Computed values

formula; space group; case; method; remark; result
Zn3PdRh2; P4/mmm; -; DFT-r2SCAN; -; D(E) averaged from about 0.4 eV below to about 0.4 eV above E_F 0.473 states/eV per atom
VCoSrBaO6; F-43m; -; WC; doubtful: the cell and its end members may not have kept one structure; mixing energy relative to Sr2CoVO6 and Ba2CoVO6 in the Fm-3m structure 5.093 meV atom⁻¹
SrCaS2O8; P-3m1; Cl substituting for O (1-fold site), 1 in 24; AM05; doubtful: it includes the strain energy of another functional's geometry; substitution energy E_sub 2.83 eV
MgHf2Pd9; P4/mmm; Zn substituting for Pd (site 2 of 4), 1 in 18; r²SCAN+SOC; doubtful: it includes the strain energy of another functional's geometry; substitution energy E_sub 0.24 eV